Simulation summary

* cubic C1 Ge7 Si8 (F$\bar{4}$3m): r²SCAN (remark: doubtful: it includes the strain energy of another functional's geometry) energy of formation 0.15 eV per atom
* trigonal Hf2 N6 Nb3 Ti1 (P3m1): MACE-MPA-0 (machine-learned potential) energy of formation -1.40 eV per atom
* orthorhombic Ge1 O8 Pb2 Si1 (Pmmm): r2SCAN+rVV10 (remark: doubtful: it includes the strain energy of another functional's geometry) energy of formation -1.46 eV per atom
* rhombohedral Al2 Ga1 In1 Se6 (R3): PET-MAD-S 1.6 (machine-learned potential) energy of formation -0.72 eV per atom